With r2SCAN meta-GGA, we obtain for NiCs2As2(130) surface [#63] (no spin) (remark: may be polar) a surface energy of 0.3 J/m2.
Calculations on CrV3Zr4As4(110) surface [#11] with r2SCAN meta-GGA yield a surface energy of 1.9 J/m2.